Computed values

FeGaZn in Pmmm was studied in rMS-RPBEl, where its density of states within about 0.2 eV of the Fermi level equals 0.565 states/eV per atom, its mean Fermi velocity equals 4.313 10⁵ m/s, its spin polarisation near the Fermi level equals -40.55 % and its largest spin moment on one atom equals 1.680 μB. CaInVF6 in P312 (-1% axial strain in the [0001] direction) was studied in HSE06, where its net moment equals 0.2 μB/atom.